V$_{16}$Mo$_{16}$O$_{87}$Se in Cm by r²SCAN+rVV10 → density 3.88 g/cm³, energy above competing phases 98 meV/atom, cohesive energy 5.72 eV/atom
ThBi$_2$ in P4/nmm by r²SCAN+rVV10 → density 11.30 g/cm³, energy above competing phases -55 meV/atom, cohesive energy 4.47 eV/atom, states at Fermi level 0.35 per eV per atom
CsPb$_2$BiSe$_2$S$_2$ in R$\bar{3}$m by r²SCAN+rVV10 → density 6.76 g/cm³, energy above competing phases 5 meV/atom, cohesive energy 3.43 eV/atom
CsNb$_9$C$_6$Se$_6$ in P$\bar{3}$1m by r2SCAN → density 6.19 g/cm³, energy above competing phases 39 meV/atom, cohesive energy 6.28 eV/atom, states at Fermi level 0.36 per eV per atom
ordered Mg$_{0.25}$Cd$_{0.25}$Zn$_{0.5}$S in I$\bar{4}$ by r²SCAN+rVV10 → density 3.83 g/cm³, energy above competing phases 24 meV/atom, cohesive energy 3.44 eV/atom
Ir$_4$ZnAl$_3$ in Pmmm by r2SCAN → density 14.16 g/cm³, energy above competing phases 7 meV/atom, cohesive energy 5.98 eV/atom, states at Fermi level 0.14 per eV per atom
Ag$_3$Au$_2$Zn$_2$ in R$\bar{3}$m by r2SCAN → density 12.17 g/cm³, energy above competing phases 91 meV/atom, cohesive energy 2.68 eV/atom, states at Fermi level 0.24 per eV per atom
Cu$_2$CdAl$_3$PS$_5$ in P$\bar{4}$ by r2SCAN → density 3.59 g/cm³, energy above competing phases 22 meV/atom, cohesive energy 4.04 eV/atom
Cu$_3$MnS$_4$ in P$\bar{4}$3m by r2SCAN → density 3.94 g/cm³, energy above competing phases 40 meV/atom, cohesive energy 3.80 eV/atom
LaAg7Zn5 in Imm2 by r2SCAN → density 8.93 g/cm³, energy above competing phases 5 meV/atom, cohesive energy 2.58 eV/atom, states at Fermi level 0.38 per eV per atom
ordered Cs$_{0.5}$Rb$_{0.5}$CdBr$_{0.5}$Cl$_{2.5}$ in Pmc2$_1$ by r²SCAN+rVV10 → density 4.06 g/cm³, energy above competing phases 16 meV/atom, cohesive energy 2.98 eV/atom
Ti$_8$CdB$_{14}$Sb in P3m1 by r2SCAN → density 5.30 g/cm³, energy above competing phases 48 meV/atom, cohesive energy 6.30 eV/atom, states at Fermi level 0.24 per eV per atom